First-principles data

W₂CoIrNi₂Si₆ (No. 42)
functional: PET-OMat-S (machine-learned potential)
isotropic aggregate V_S: 2.692 km s⁻¹
Debye characteristic temperature from elastic data: 368.1 K

In₄BSb₅ (No. 44)
functional: PBEsol
isotropic aggregate V_S: 2.026 km s⁻¹
Debye characteristic temperature from elastic data: 215.1 K

GdTeSe₂O (No. 129)
functional: r2SCAN
isotropic aggregate V_S: 2.151 km s⁻¹
Debye characteristic temperature from elastic data: 252.8 K

ordered Na₀.₂₅Li₀.₇₅Cl (No. 44)
functional: PBEsol
isotropic aggregate V_S: 2.006 km s⁻¹
Debye characteristic temperature from elastic data: 243.5 K

CaIrMnSi₂ (No. 119)
functional: PBEsol
isotropic aggregate V_S: 3.255 km s⁻¹
Debye characteristic temperature from elastic data: 426.9 K

Li₂ZnGeTe₂Se₂ (No. 1)
functional: PBEsol
isotropic aggregate V_S: 1.718 km s⁻¹
Debye characteristic temperature from elastic data: 193.7 K

CsKRb₂Mg₄Sb₄ (No. 107)
functional: PET-OMAD-S (machine-learned potential)
isotropic aggregate V_S: 1.836 km s⁻¹
Debye characteristic temperature from elastic data: 188.6 K

Co₃GeAl₂ (No. 123)
functional: PBEsol
isotropic aggregate V_S: 3.440 km s⁻¹
Debye characteristic temperature from elastic data: 508.0 K

Sn₄RuP₄ (No. 1)
functional: PBEsol
isotropic aggregate V_S: 2.961 km s⁻¹
Debye characteristic temperature from elastic data: 351.2 K

Fr₂Ga₂As₂O (No. 12)
functional: PBEsol
isotropic aggregate V_S: 1.719 km s⁻¹
Debye characteristic temperature from elastic data: 189.6 K

B5PAs3Sb (R3m)
functional: PBEsol
isotropic aggregate V_S: 4.844 km s⁻¹
Debye characteristic temperature from elastic data: 658.0 K

RuPdAl₂ (No. 123)
functional: r2SCAN
isotropic aggregate V_S: 3.754 km s⁻¹
Debye characteristic temperature from elastic data: 521.5 K

Au₂CuAl (No. 65)
functional: PBEsol
remark: doubtful: it relaxed to a cell whose proportions differ from the given one's by over 8%
isotropic aggregate V_S: 1.524 km s⁻¹
Debye characteristic temperature from elastic data: 208.6 K

Mg2RuInGa2 (C2/m)
functional: HISS
isotropic aggregate V_S: 2.977 km s⁻¹
Debye characteristic temperature from elastic data: 376.9 K

CsKIn₂O₂ (No. 8)
functional: LDA
isotropic aggregate V_S: 1.738 km s⁻¹
Debye characteristic temperature from elastic data: 199.6 K

BaSrAuO2I (C2/m)
functional: MACE-MPA-0 (machine-learned potential)
isotropic aggregate V_S: 1.440 km s⁻¹
Debye characteristic temperature from elastic data: 159.7 K

ScInSe₃ (No. 11)
functional: PBEsol
isotropic aggregate V_S: 1.629 km s⁻¹
Debye characteristic temperature from elastic data: 181.5 K

ordered Ta₀.₇₅Nb₀.₂₅As (No. 5)
functional: PET-OMat-S (machine-learned potential)
isotropic aggregate V_S: 2.888 km s⁻¹
Debye characteristic temperature from elastic data: 367.4 K

InGa₃Al₃P₇ (No. 160)
functional: PBEsol
isotropic aggregate V_S: 3.609 km s⁻¹
Debye characteristic temperature from elastic data: 433.2 K

Pd₃PtGe₄ (No. 6)
functional: PET-MAD-S 1.6 (machine-learned potential)
isotropic aggregate V_S: 2.221 km s⁻¹
Debye characteristic temperature from elastic data: 292.3 K

SrCa4CdSe6 (C2/m)
functional: PBEsol
isotropic aggregate V_S: 2.588 km s⁻¹
Debye characteristic temperature from elastic data: 290.7 K

InAl₂P₂As (No. 119)
functional: PBEsol
isotropic aggregate V_S: 3.233 km s⁻¹
Debye characteristic temperature from elastic data: 378.3 K

La₂PdGa (No. 38)
functional: r2SCAN
isotropic aggregate V_S: 1.226 km s⁻¹
Debye characteristic temperature from elastic data: 138.4 K

ZnInGaSeS₂Te (No. 1)
functional: PET-OMAD-S+D3(BJ) (machine-learned potential)
isotropic aggregate V_S: 2.116 km s⁻¹
Debye characteristic temperature from elastic data: 242.8 K

VNbSiGe (No. 25)
functional: HSE06
isotropic aggregate V_S: 3.186 km s⁻¹
Debye characteristic temperature from elastic data: 431.6 K

CuAgGa₄As₂S₄ (No. 21)
functional: PET-MAD-S 1.6 (machine-learned potential)
isotropic aggregate V_S: 2.505 km s⁻¹
Debye characteristic temperature from elastic data: 301.6 K

Ca₂Mn₃As₂O₂ (No. 119)
functional: PBEsol
isotropic aggregate V_S: 3.252 km s⁻¹
Debye characteristic temperature from elastic data: 436.3 K

Ge₄TeSeS₄ (No. 1)
functional: PBEsol
isotropic aggregate V_S: 1.214 km s⁻¹
Debye characteristic temperature from elastic data: 126.7 K

LiAg2NbSe3S (Cm)
functional: PBEsol
isotropic aggregate V_S: 1.449 km s⁻¹
Debye characteristic temperature from elastic data: 158.9 K

Ni₃WB₄ (No. 8)
functional: PET-OMat-S (machine-learned potential)
isotropic aggregate V_S: 3.187 km s⁻¹
Debye characteristic temperature from elastic data: 513.9 K

NbCoPd (Imm2)
functional: PBEsol
isotropic aggregate V_S: 2.364 km s⁻¹
Debye characteristic temperature from elastic data: 328.6 K

In₂GaAl₂P₅ (No. 119)
functional: PBEsol
isotropic aggregate V_S: 3.259 km s⁻¹
Debye characteristic temperature from elastic data: 384.4 K